Simulation summary

Li₂EuGeS₄ (space group I4̄2m) | HSE | magnetic moment: 0.88 μB per atom